Computed values

When AlGaO2Sc6 in Fmmm is calculated with BEEF-vdW, the volume is 17.2 Å³/atom.
We ran DFT (r2SCAN) on neutral v_P in CaCdHP in P63mc (32 atoms per supercell) and found that its mean outward shift of the defect site's first shell of neighbours is -0.350 Å and its largest shift of a host atom is 0.350 Å.
When Fe3NbZn3Zr5 in Cmm2 is calculated with DFT (r2SCAN), the mean distance from Zr to its 12 nearest neighbours is 2.951 Å.
We ran hybrid DFT (HSE06) on a (010) film of Sr4RhAg (about 14 Å thick (on the ordered crystal's own axes)) and found that its work function is 2.63 eV.
When CGe5Si5Sn in Cm is calculated with DFT-LDA, the density of states within about 0.4 eV of the Fermi level is 0.091 states/eV per atom.
We ran WC on the (0 1 0) face of As2CoRh in P21/m (7.0 Å thick layer) (remark: doubtful: it includes the strain energy of another functional's geometry) and found that its surface energy is 1.36 J/m2.
We ran DFT (r2SCAN) on B2 Mo0.5W0.5 in Pm-3m and found that its density is 14.73 g/cm³, its mean distance to the nearest neighbour is 2.736 Å, its mean distance from Mo to its 8 nearest neighbours is 2.736 Å and its mean distance from W to its 8 nearest neighbours is 2.736 Å.
When neutral H_i in B2VW2 in P4/mbm (30 atoms per supercell) is calculated with DFT (r2SCAN), the largest shift of a host atom is 0.084 Å.